Calculated properties

Q: What does r2SCAN+rVV10//rev-vdW-DF2 give for NH3* on Si/Ti-terminated Ti5Si3(0001) (slab cell with a surface area of 1.44 nm²) (remark: not checked against measurements; a forced packing, past saturation; run without spin, with rev-vdW-DF2's change with spin added; the program warned about an electronic state)?
A: The average adsorption energy per adsorbate at a coverage of 6.9 nm⁻² (negative if bound) is -0.83 eV.

Task: estimate the r2SCAN + Boltzmann transport result for a (100)-oriented CsCl-type RuAl surface ending in a layer of Al and carrying one N adatom per simulation cell (surface cell area 142 Å²) (remark: this method missed its lab check on pure metals; a wider cell would probably scatter more).
Answer: degree of diffuse electron scattering, 1 - p (0 when purely specular) 0.199, resistivity size-effect coefficient per surface, Δρ × t, thick-film limit 1.66 μΩ cm nm, cross section for diffuse scattering per defect 26.4 Å² and ρt (defective) − ρt (clean), scaled to an areal defect density of 1 nm⁻² 2.20 μΩ cm nm

Task: estimate the ωB97M-V//r2SCAN+rVV10 result for the reaction O-AlMe2* + H2O → O-AlMe(OH)* + CH4 (co-reactant's ligand exchange; following O-H* + AlMe3 → O-AlMe2* + CH4; the grafted Al is bonded to one O and one OH of the surface) on amorphous InGaZnO4 with 6.9 OH per nm² (1.16 nm² cell) (remark: not checked against measurements; one patch of a glass that a learned potential made).
Answer: E_ads of the unreacted molecule (negative = bound) -0.80 eV and reaction energy at the most stable site found, from separated reactants to separated products -1.69 eV

Task: estimate the DD-RSH-CAM result for a copper-for-aluminum substitution in alpha-Al2O3 (space group #167).
Answer: dNN(Cu–O) at q = -1 1.91 angstrom, off-centre displacement of the Cu atom at charge -1 0.09 angstrom, dNN(Cu–O) at q = -2 1.94 angstrom and off-centre displacement of the Cu atom at charge -2 0.53 angstrom

Q: What does r2SCAN give for an ordered alloy with Ge on 1 of 16 Si sites in Si (space group Fd-3m) (neutral Si15Ge cell of symmetry F-43m, in tension along [111], other stresses relaxed)?
A: The lateral strain ε_lat normal to the plane containing the load axis and [1-10] at 1% longitudinal tensile strain is -0.2 %, the lateral strain ε_lat normal to the plane containing the load axis and [1-10] at 2.5% longitudinal tensile strain is -0.4 %, the lateral strain ε_lat normal to the plane containing the load axis and [1-10] at 5% longitudinal tensile strain is -0.7 %, the lateral strain ε_lat normal to the plane containing the load axis and [1-10] at 7.5% longitudinal tensile strain is -1.0 %, the lateral strain ε_lat normal to the plane containing the load axis and [1-10] at 10% longitudinal tensile strain is -1.2 % and the lateral strain ε_lat normal to the plane containing the load axis and [1-10] at 12.5% longitudinal tensile strain is -1.4 %.

Task: estimate the HSE06 ΔSCF on r2SCAN+rVV10 geometries result for a C atom (in C2H4O; bonded to 3 H and C) of reacted MeCHO (turned into C2H6NO (with NH2 from the slab, on Si)) on β-Si3N4(0001) (6.0 NH2/nm², 6.0 NH/nm²) (surface concentration Γ = 0.67 nm⁻²) (remark: its lab check passed, but had no case like this; other products may be lower).
Answer: C 1s binding energy (referenced to the vacuum level of the adsorbate-free surface, calibrated to one measured line) 289.09 eV

Q: What does r2SCAN+rVV10//rev-vdW-DF2 give for the dissociation of adsorbed MoHBr3 into adsorbed MoBr3 and H on Mo(110) (remark: the same calculation in rev-vdW-DF2 missed its lab check; the path may rise further; only an estimate, as no saddle converged; a reactant or product has no intact minimum; further bonds break past the saddle)?
A: The forward activation barrier from the adsorbed reactant is 0.26 eV.

Task: estimate the CCSD(T)//ωB97X-D3(BJ) result for the gas-phase dissociation SiI(OMe) → SiI + OCH3 (remark: not checked against measurements).
Answer: bond dissociation energy D_0 4.68 eV

Q: What does rev-vdW-DF2 give for pseudomorphic Pt on Rh(100) (remark: the same calculation in r2SCAN+rVV10 missed its lab check on wetting)?
A: The wetting energy per atom for monolayer 1 (relative to unstrained bulk metal, negative if wetting is favorable) is -0.37 eV, the layer 2 addition energy per atom, relative to the equilibrium bulk metal is 0.06 eV, the layer 3 addition energy per atom, relative to the equilibrium bulk metal is 0.07 eV, the Δγ = (EML/sub − E_sub − N E_bulk)/A is -0.81 J/m² and the energy change per atom on swapping the first monolayer with the substrate's outermost layer is 0.40 eV.

Task: estimate the LAK on r2SCAN geometries result for an O atom (bonded to 3 In at 2.02 to 2.23 Å) in In-Ga-Zn oxide (amorphous, 3:1:2 metal atomic ratio) (defect-free, melt-quenched sample 6) (remark: such values missed their lab check; a learned potential made the glass).
Answer: ¹⁷O quadrupolar coupling constant C_Q 3.89 MHz

Task: estimate the transition-state theory on r2SCAN+rVV10 result for tetrakis(dimethylamido)hafnium adsorbed on a full inhibitor layer of ethanol (bound by EtOH + OH* → C2H5O* + H2O; 4.1 per nm²), less one molecule per cell, on amorphous TiO2 surface with an OH density of 4.1 nm⁻² (surface cell area 1.46 nm², p = 10 Pa) (remark: not checked against measurements; one patch of a glass that a learned potential made; with estimated vibrations).
Answer: log10 θeq of the intact molecule at 250 °C, neglecting reactions -2.5

Task: estimate the r2SCAN-D4//ωB97X-D3(BJ) result for the gas-phase dissociative ionization e⁻ + SbH2(OEt) → SbH(OEt) + H⁺ + 2 e⁻ (remark: not checked against measurements).
Answer: thermodynamic threshold energy at 0 K 16.28 eV